Simulation summary

| Formula | Space group | System | Functional | Remark | Result |
|---|---|---|---|---|---|
| β-gallium oxide | C2/m | sulfur–nitrogen defect pair (S_O–N_O), charge 0, spin 1/2, on the O site with 3 Ga at a mean 1.91 Å and the O site with 3 Ga at a mean 1.87 Å, about C1 symmetry, nucleus: Ga with 3 O at 1.84 to 1.87 Å and 1 N at 1.89 Å, 1.89 Å from the atom with the most spin | DD-PBE0 on HSE06 geometries | this charge is never the stable one | quadrupole coupling eQVzz/h of ⁶⁹Ga 15.3 MHz; net spin on the atom (in its Voronoi cell) -0.001 electrons |
| wurtzite gallium nitride | - | hydrogen–arsenic defect pair (H_i–As_N), charge 0, spin 1/2, about Cs symmetry, nucleus: Ga with 1 H at 1.82 Å and 3 N at 1.96 to 1.97 Å, with the most spin | HSE06 | this charge is never the stable one | quadrupole coupling eQVzz/h of ⁶⁹Ga 14.2 MHz; field-gradient asymmetry η 0.79; net spin on the atom (in its Voronoi cell) 0.244 electrons; net s spin on the atom (in its PAW sphere) 0.120 electrons; net p spin on the atom (in its PAW sphere) 0.155 electrons; net d spin on the atom (in its PAW sphere) 0.009 electrons |